Calculated properties

compound & symmetry & theory & remark & excess enthalpy over a mechanical mixture of Fm-3m LaN and Fm-3m YN [meV atom⁻¹] \\
\hline
LaY3N4 & Pm-3m & B3LYP & doubtful: it includes the strain energy of another functional's geometry & 77.68 \\